orthorhombic germanium selenide, substitutional Zr on the Ge site; HSE06; distance from the Zr atom to its nearest neighbour, Se (charge +2): 2.75 Å; displacement of the Zr atom from the lattice site (charge +2): 0.75 Å; distance from the Zr atom to its nearest neighbour, Se (charge +1): 2.70 Å; displacement of the Zr atom from the lattice site (charge +1): 0.51 Å; distance from the Zr atom to its nearest neighbour, Se (charge 0): 2.70 Å; displacement of the Zr atom from the lattice site (charge 0): 0.54 Å
hexagonal cadmium selenide, substitutional Zr on the Cd site; DD-RSH-CAM; distance from the Zr atom to its nearest neighbour, Se (charge +2): 2.53 Å; displacement of the Zr atom from the lattice site (charge +2): 0.03 Å
Zr on W's site beside a vacancy of Se in free-standing monolayer 2H-WSe2; HSE06 (remark: such sites, shapes and spins missed their lab check); distance from the Zr atom to its nearest neighbour, Se (charge +1): 2.64 Å; Bader charge of the Zr atom (charge +1): 1.75 e; distance from the Zr atom to its nearest neighbour, Se (charge 0): 2.63 Å; Bader charge of the Zr atom (charge 0): 1.73 e; net spin moment (charge -1): 1 μB; distance from the Zr atom to its nearest neighbour, Se (charge -1): 2.61 Å